Computed values

[r2SCAN+rVV10] Ca2 Cu1 Pt3 [R3̄m], neutral V(Cu), 24-atom cell, from the pure elements (remark: doubtful: it includes the strain energy of another functional's geometry): defect formation energy = 1.36 eV
[LDA] Au1 In1 Pd4 [C2/m], (100) facet, 12.6 Å film (remark: doubtful: it includes the strain energy of another functional's geometry): surface energy = 1.93 J/m2
[PBEsol] Cu1 Ge1 Hf2, (010)-oriented film, about 8 Å thick (on the ordered crystal's own axes), with Zn for the outermost Cu: calculated band gap = 0.00 eV
[PET-OMAD-S (machine-learned potential)] Cu1 La2 Si1 [R3m] (remark: doubtful: it relaxed to a cell whose proportions differ from the given one's by over 8%; without LO-TO splitting): top optical phonon = 297 cm-1